When non-crystalline Si23.6Y10.3Ti2.9O52.4N10.7 is calculated with HSE06 hybrid DFT (remark: a learned potential made the glass), the calculated electronic gap counting tail states is 3.65 eV.
We ran r2SCAN meta-GGA on non-crystalline Si22.5Mg14Y5.9O36.8N20.7 (remark: a learned potential made the glass) and found that its calculated electronic gap counting tail states is 3.46 eV.
We ran HSE06 hybrid DFT on non-crystalline Al-Si-O (cation ratio Al:Si = 67:33) (remark: a learned potential made the glass) and found that its calculated electronic gap counting tail states is 5.64 eV.
We ran HSE06 hybrid DFT on non-crystalline Si-Mg-O (cation ratio Si:Mg = 67:33) (remark: a learned potential made the glass) and found that its calculated electronic gap counting tail states is 5.32 eV.
When non-crystalline Al-Si-O (cation ratio Al:Si = 74:26) is calculated with r2SCAN meta-GGA (remark: a learned potential made the glass), the calculated electronic gap counting tail states is 4.24 eV.
We ran HSE06 hybrid DFT on non-crystalline Si-Al-Ti-O (cation ratio Si:Al:Ti = 59:35:6) (remark: a learned potential made the glass) and found that its calculated electronic gap counting tail states is 4.59 eV.
We ran HSE06 hybrid DFT on amorphous Si oxynitride with 32% N (remark: a learned potential made the glass) and found that its calculated electronic gap counting tail states is 4.53 eV.
When non-crystalline Si-Al-La-O (cation ratio Si:Al:La = 60:28:12) is calculated with HSE06 hybrid DFT (remark: a learned potential made the glass), the calculated electronic gap counting tail states is 5.82 eV.
We ran HSE06 hybrid DFT on non-crystalline Mg22Si22O35.8N20.1 (remark: a learned potential made the glass) and found that its calculated electronic gap counting tail states is 4.05 eV.
We ran HSE06 hybrid DFT on amorphous Si51La31Y18 oxide (remark: a learned potential made the glass) and found that its calculated electronic gap counting tail states is 5.65 eV.
When Si–La–O–N glass (31.8 at.% Si, 4.3 at.% La, 51.1 at.% O and 12.8 at.% N) is calculated with HSE06 hybrid DFT (remark: a learned potential made the glass), the calculated electronic gap counting tail states is 4.76 eV.
When non-crystalline La-Si-Y-O (cation ratio La:Si:Y = 48:47:5) is calculated with HSE06 hybrid DFT (remark: a learned potential made the glass), the calculated electronic gap counting tail states is 5.67 eV.
We ran HSE06 hybrid DFT on non-crystalline Si-La-Al-O (cation ratio Si:La:Al = 61:23:16) (remark: a learned potential made the glass) and found that its calculated electronic gap counting tail states is 5.68 eV.
We ran HSE06 hybrid DFT on non-crystalline Sr21.5Si20.6O48N9.8 (remark: a learned potential made the glass) and found that its calculated electronic gap counting tail states is 3.99 eV.
When non-crystalline Si-Ta-O (cation ratio Si:Ta = 71:29) is calculated with HSE06 hybrid DFT (remark: a learned potential made the glass), the calculated electronic gap counting tail states is 5.34 eV.
We ran HSE06 hybrid DFT on non-crystalline Si29.7Y8.4O42.1N19.8 (remark: a learned potential made the glass) and found that its calculated electronic gap counting tail states is 4.67 eV.
When non-crystalline Mg26Si19.6O32.6N21.7 is calculated with HSE06 hybrid DFT (remark: a learned potential made the glass), the calculated electronic gap counting tail states is 3.89 eV.
When amorphous Si74Sc26 oxynitride with 9% N is calculated with HSE06 hybrid DFT (remark: a learned potential made the glass), the calculated electronic gap counting tail states is 4.84 eV.
When non-crystalline Si-Sc-Mg-O (cation ratio Si:Sc:Mg = 48:30:22) is calculated with HSE06 hybrid DFT (remark: a learned potential made the glass), the calculated electronic gap counting tail states is 5.46 eV.
We ran HSE06 hybrid DFT on amorphous Si82Mg18 oxynitride with 9% N (remark: a learned potential made the glass) and found that its calculated electronic gap counting tail states is 5.20 eV.
We ran HSE06 hybrid DFT on non-crystalline Sr-Si-O (cation ratio Sr:Si = 57:43) (remark: a learned potential made the glass) and found that its calculated electronic gap counting tail states is 5.09 eV.
We ran HSE06 hybrid DFT on amorphous Mg54Si37Ta9 oxide (remark: a learned potential made the glass) and found that its calculated electronic gap counting tail states is 5.43 eV.
When amorphous Si41Al34Sr17Y8 oxide is calculated with HSE06 hybrid DFT (remark: a learned potential made the glass), the calculated electronic gap counting tail states is 5.49 eV.
We ran HSE06 hybrid DFT on amorphous Si39Sr39Ta22 oxide (remark: a learned potential made the glass) and found that its calculated electronic gap counting tail states is 5.29 eV.
We ran HSE06 hybrid DFT on non-crystalline Si30Al5.6Ti1.9O43.1N19.4 (remark: a learned potential made the glass) and found that its calculated electronic gap counting tail states is 3.99 eV.
When non-crystalline Si23.7La9Al6.2O42.8N18.3 is calculated with HSE06 hybrid DFT (remark: a learned potential made the glass), the calculated electronic gap counting tail states is 4.31 eV.
We ran HSE06 hybrid DFT on non-crystalline Si-Al-La-O (cation ratio Si:Al:La = 44:32:24) (remark: a learned potential made the glass) and found that its calculated electronic gap counting tail states is 5.66 eV.
When amorphous Si81Ta19 oxynitride with 28% N is calculated with r2SCAN meta-GGA (remark: a learned potential made the glass), the calculated electronic gap counting tail states is 2.61 eV.
When non-crystalline Sr-Si-Sc-O (cation ratio Sr:Si:Sc = 53:35:12) is calculated with r2SCAN meta-GGA (remark: a learned potential made the glass), the calculated electronic gap counting tail states is 4.02 eV.
When non-crystalline Ta-doped SiO2 (19 cation % Ta) is calculated with HSE06 hybrid DFT (remark: a learned potential made the glass), the calculated electronic gap counting tail states is 5.11 eV.
We ran HSE06 hybrid DFT on non-crystalline La19.5Si19.1Ti2O35.7N23.8 (remark: a learned potential made the glass) and found that its calculated electronic gap counting tail states is 3.95 eV.
When non-crystalline Al-Sr-Si-O (cation ratio Al:Sr:Si = 50:37:13) is calculated with HSE06 hybrid DFT (remark: a learned potential made the glass), the calculated electronic gap counting tail states is 4.94 eV.